crystal & symmetry & functional & bulk modulus B [GPa] \\
\hline
tetragonal AgCu$_{2}$GaS$_{4}$ & I-42m & DFT-PBEsol & 85 \\